DFT results

Calculations on the (11-20) surface of Ti2RhC in R-3m (7.4 Å film) with r2SCAN meta-GGA yield a mean NN distance of 2.188 Å, a slab thickness between the outermost nuclei of 6.017 Å and a separation of the closest pair of atoms of 2.039 Å. With r2SCAN meta-GGA, we obtain for the (10-10) surface of Sc3CoAl3Sn2 in P-62m (18.0 Å film) a mean NN distance of 2.628 Å, a slab thickness between the outermost nuclei of 16.50 Å and a separation of the closest pair of atoms of 2.497 Å. With r2SCAN+rVV10, we obtain for a sheet of GeSbTe3 in R3m (1 layer) a mean NN distance of 2.914 Å, a geometric thickness (center to center of the outermost atoms) of 7.312 Å and a cell length a of 4.078 Å. With r2SCAN meta-GGA, we obtain for the (110) surface of NbMo4Cr in P4/mmm (8.8 Å film) a mean NN distance of 2.589 Å, a slab thickness between the outermost nuclei of 6.810 Å and a separation of the closest pair of atoms of 2.430 Å. With r2SCAN meta-GGA, we obtain for a (1 1 1)-oriented surface of cubic Cs<sub>2</sub>BiF<sub>6</sub> in Fm-3m, no. 225 (5.4 Å thin film) a mean NN distance of 2.356 Å, a slab thickness between the outermost nuclei of 2.483 Å and a separation of the closest pair of atoms of 2.135 Å. Calculations on the (100) surface of NbVO5 in P4/nmm (13.5 Å film) with HSE06 hybrid DFT yield a mean NN distance of 1.709 Å, a slab thickness between the outermost nuclei of 12.98 Å and a separation of the closest pair of atoms of 1.566 Å. With r2SCAN meta-GGA, we obtain for a (1 1 0)-oriented surface of tetragonal RuNi<sub>4</sub>Al<sub>5</sub> in P4/mmm, no. 123 (6.2 Å thin film) a mean NN distance of 2.452 Å, a slab thickness between the outermost nuclei of 4.234 Å and a separation of the closest pair of atoms of 2.358 Å. With r2SCAN meta-GGA, we obtain for a (1 0 0)-oriented surface of orthorhombic Zr<sub>3</sub>SiO in Cmcm, no. 63 (3.5 Å thin film) a mean NN distance of 2.235 Å, a slab thickness between the outermost nuclei of 2.396 Å and a separation of the closest pair of atoms of 2.076 Å. With r2SCAN meta-GGA, we obtain for a (11-20)-oriented surface of rhombohedral InGa<sub>4</sub>AsSb<sub>4</sub> in R3m, no. 160 (4.3 Å thin film) a mean NN distance of 2.567 Å, a slab thickness between the outermost nuclei of 3.148 Å and a separation of the closest pair of atoms of 2.400 Å. Calculations on a (1 1 0)-oriented surface of monoclinic Ge<sub>2</sub>SbTe<sub>4</sub> in C2/m, no. 12 (7.8 Å thin film) with r2SCAN meta-GGA yield a mean NN distance of 2.754 Å, a slab thickness between the outermost nuclei of 6.875 Å and a separation of the closest pair of atoms of 2.634 Å. With r2SCAN meta-GGA, we obtain for a (0 1 0)-oriented surface of orthorhombic Au<sub>8</sub>Ag<sub>3</sub>Al<sub>2</sub> in Cmmm, no. 65 (7.5 Å thin film) a mean NN distance of 2.604 Å, a slab thickness between the outermost nuclei of 6.892 Å and a separation of the closest pair of atoms of 2.493 Å. Calculations on a (11-20)-oriented surface of rhombohedral V<sub>3</sub>Mo<sub>2</sub> in R-3m, no. 166 (4.2 Å thin film) with r2SCAN meta-GGA yield a mean NN distance of 2.417 Å, a slab thickness between the outermost nuclei of 2.005 Å and a separation of the closest pair of atoms of 2.410 Å.